HfO2/SiO2 on Si0.75Ge0.25(001) pseudomorphically strained to Si, O atom (bonded to 2 Si at 1.61 to 1.63 Å with an angle of 143°; 4.8 Å from the defect's centre; 1.1 Å into the amorphous SiO2 from the Si0.75Ge0.25/SiO2 interface at the channel's upper face) at a Si vacancy with added 3 H (charge 0; spin moment 1 μB; 2.9 Å into the Si0.75Ge0.25 from the Si0.75Ge0.25/SiO2 interface at the channel's upper face) in a stack; HSE06 (remark: one small model of the interface; the alloy is an ordered stand-in); IAO partial charge on O in the ground state -0.90 e
monoclinic HfO2(001) on amorphous SiO2, O atom (bonded to 4 Hf at 2.08 to 2.25 Å; 2.6 Å from the defect's centre; 5.1 Å into the monoclinic HfO2 from the interface) at an O vacancy (charge -2; 5.9 Å into the monoclinic HfO2 from the interface) in a stack; HSE06 (remark: one small model of the interface); IAO partial charge on O in the ground state -0.74 e